Compound, System, Method, Remark, Mean length of the bonds from μ_2-OH to cations on the lower-vacuum-level face [Å], Average Bader charge of OH bonded to 2 cations on the surface with the lower vacuum level [e], Average bond distance d_avg on the lower-vacuum-level face for H2O coordinated by 1 cation [Å], ⟨q_Bader⟩ for H2O coordinated by 1 cation on the lower-E_vac surface [e]
freestanding (011)-oriented nonpolar Pbcn Hf0.5Zr0.5O2 thin film with a thickness of 8 cation layers, "indexed on a 4.9 × 5.7 × 5.2 Å cell, Hf and Zr in alternate planes, with 3 H2O taken up on each face per 38 Å² cell", r2SCAN+rVV10, not checked against measurements; sensitive to the arrangement of H, 2.16, -0.70, 2.28, 0.00